DFT results

Q: What does r2SCAN+SOC give for AgPd₄Fe (space group Pmmm)?
A: The orbital contribution to the Fe magnetic moment with spins oriented along the c axis is 0.071 Bohr magnetons and the orbital magnetic moment of iron with spins along the b axis is 0.062 Bohr magnetons.

Task: estimate the r2SCAN+SOC result for MnAgAu4Al2 (space group R-3m).
Answer: orbital contribution to the Mn magnetic moment with spins oriented along the c axis -0.013 Bohr magnetons, orbital contribution to the Al magnetic moment with spins oriented along the c axis 0.000 Bohr magnetons, mL(Mn) with spins along the a direction -0.011 Bohr magnetons and mL(Al) with spins along the a direction -0.004 Bohr magnetons

Task: estimate the r2SCAN+SOC result for FeWV₂ (space group Pmma).
Answer: orbital contribution to the W magnetic moment with spins oriented along the c axis -0.014 Bohr magnetons, orbital contribution to the Fe magnetic moment with spins oriented along the c axis 0.054 Bohr magnetons and mL(W) with spins along the a direction -0.012 Bohr magnetons

Task: estimate the r2SCAN+SOC result for Pt₃CoFe₂ (space group Cmmm).
Answer: orbital magnetic moment of cobalt with spins along the b axis 0.111 Bohr magnetons

Q: What does r2SCAN+SOC give for Ti₃Se₄ (space group P6₃/m)?
A: The orbital contribution to the Ti magnetic moment with spins oriented along the c axis is -0.006 Bohr magnetons and the orbital moment μL of Ti for spins parallel to [1 −0.11 0] is -0.008 Bohr magnetons.

Q: What does r2SCAN+SOC give for Pt₂IrRh₄Ni₂ (space group C2/m)?
A: The orbital moment μL of Ni for spins parallel to [0.68 0 1] is 0.044 Bohr magnetons, the orbital moment μL of Ir for spins parallel to [0.68 0 1] is 0.009 Bohr magnetons, the orbital moment μL of Pt for spins parallel to [0.68 0 1] is 0.041 Bohr magnetons, the orbital moment μL of Ni for spins parallel to [−0.31 0 1] is 0.049 Bohr magnetons, the orbital moment μL of Ir for spins parallel to [−0.31 0 1] is 0.000 Bohr magnetons and the orbital moment μL of Pt for spins parallel to [−0.31 0 1] is 0.050 Bohr magnetons.

Q: What does r2SCAN+SOC give for AlFeCa₂O₅ (space group Pnma)?
A: The mL(Fe) with spins along the a direction is 0.017 Bohr magnetons and the orbital magnetic moment of iron with spins along the b axis is 0.016 Bohr magnetons.

Q: What does r2SCAN+SOC give for CrI₂Cl (space group C2/m)?
A: The orbital moment μL of I for spins parallel to [−0.45 0 1] is 0.022 Bohr magnetons and the orbital moment μL of I for spins parallel to [1 0 0.65] is 0.020 Bohr magnetons.

Q: What does r2SCAN+SOC give for Pd₃Ni₂Fe₂ (space group C2/m)?
A: The orbital magnetic moment of iron with spins along the b axis is 0.061 Bohr magnetons, the orbital moment μL of Fe for spins parallel to [−0.93 0 1] is 0.061 Bohr magnetons and the orbital moment μL of Ni for spins parallel to [−0.93 0 1] is 0.061 Bohr magnetons.

Task: estimate the r2SCAN+SOC result for LaFeCoGe2 (space group I-4m2).
Answer: Fe orbital magnetic moment (spin quantization axis along [1 −1 0]) 0.088 Bohr magnetons, orbital contribution to the Fe magnetic moment with spins oriented along the c axis 0.061 Bohr magnetons and orbital contribution to the Co magnetic moment with spins oriented along the c axis 0.091 Bohr magnetons

Q: What does r2SCAN+SOC give for AlMn₂Si (space group I4/mmm)?
A: The orbital contribution to the Mn magnetic moment with spins oriented along the c axis is 0.017 Bohr magnetons and the mL(Mn) with spins along the a direction is 0.013 Bohr magnetons.

Task: estimate the r2SCAN+SOC result for CoMn₂CrN (space group P4/mmm).
Answer: mL(N) with spins along the a direction 0.000 Bohr magnetons